Computed values

InGa2AlAs4 (R3m); DFT (r2SCAN); lattice constant a 4.085 Å; lattice constant c 40.16 Å; density 4.985 g/cm³; mean distance to the nearest neighbour 2.474 Å
GaSF (P3m1); HSE06+D3; lattice constant a 3.646 Å; lattice constant c 5.104 Å; density 3.413 g/cm³; mean distance to the nearest neighbour 1.937 Å
TaWSe3Te (P3m1); r2SCAN+rVV10; lattice constant a 3.430 Å; lattice constant c 13.35 Å; density 8.906 g/cm³; mean distance to the nearest neighbour 2.596 Å; shortest distance from Se to its first shell of neighbours 2.559 Å; longest distance from Se to its first shell of neighbours 2.565 Å
ordered Ga0.5Al0.5P (P-4m2), -0.8% equibiaxial strain in (110); DFT (r2SCAN); lattice constant a 3.863 Å; lattice constant c 10.82 Å; density 3.263 g/cm³; mean distance to the nearest neighbour 2.357 Å; shortest distance from Ga to its first shell of neighbours 2.355 Å; longest distance from Ga to its first shell of neighbours 2.359 Å